With r2SCAN, we obtain for ordered Ba0.5Sr1.5NpN3 (#12) an electron mass (at 2° from the normal to the ab plane) of 0.56 m_e, an electron mass (along b) of 0.61 m_e and an electron mass (at 2° from a) of 1.4 m_e.
Calculations on C4H7AgN2O3 (C2221) with r2SCAN+rVV10 yield an electron mass (along a) of 3.7 m_e, an electron mass (along b) of 4.0 m_e and an electron mass (along c) of 4.8 m_e.
With r2SCAN, we obtain for VSr2O4Cl (#57) an electron mass (along b) of 3.8 m_e, an electron mass (along c) of 5.9 m_e and an electron mass (along a) of 31 m_e.
Calculations on C22H26Cd2N8O18 (#2) with r2SCAN+rVV10 yield an electron mass (along a) of 3.0 m_e.
Calculations on AlPSe3 (#12) with r2SCAN+rVV10 yield an electron mass (along b) of 0.13 m_e, an electron mass (at 6° from the normal to the bc plane) of 0.74 m_e and an electron mass (at 6° from c) of 6.3 m_e.
Calculations on Mn2Ra2OSe2F2 (#139) with r2SCAN yield an electron mass (in the ab plane) of 0.63 m_e and an electron mass (along c) of 2.1 m_e.
Calculations on KSb2Cl7 (#2) with r2SCAN+rVV10 yield an electron mass (at 28° from [1−1−1]) of 1.1 m_e, an electron mass (at 10° from [110]) of 1.6 m_e and an electron mass (at 9° from [1−11]) of 4.0 m_e.
Calculations on H5IO6 (P21/c) with r2SCAN+rVV10 yield an electron mass (along b) of 0.57 m_e, an electron mass (normal to the bc plane) of 0.63 m_e and an electron mass (along c) of 0.90 m_e.